DFT results

Compound, System, Theory, Remark, BE(Ir 4f7/2) relative to the Fermi edge with single-line experimental calibration [eV], Ir 4f7/2 core-level shift with respect to the substrate line [eV]
clean (111) surface of iridium, "surface Ir atom (bonded to 9 Ir, and to F of the adsorbate; 0.1 Å above the adsorbate-free surface's top heavy atom) beside adsorbed atomic F, coverage 0.98 per nm²", PBEsol ΔSCF on r2SCAN+rVV10 geometries, "its lab check passed, but had no case like this", 60.95, 0.14